{"compound": "amorphous-phase InGaZnO4", "system": "O atom (bonded to 1 In and 3 Zn; 3.11 Å from the defect) at interstitial H (charge -1; as H on metal; nearest metals In at 1.9 Å, Ga at 2.0 Å, Zn at 2.6 Å, Ga at 3.1 Å and Zn at 3.4 Å)", "method": "DFT (r2SCAN)", "remark": "not checked against measurements; a learned potential made the glass; usually not the lowest form at this charge; without the cell's charged background, about 0.2 eV higher per unit of positive charge; with the core hole its sign may differ", "O 1s binding energy shift without final-state effects, relative to the O average in the defect-free film [eV]": -0.09, "change in the atom's initial-state O 1s binding energy on introducing the defect [eV]": 0.01}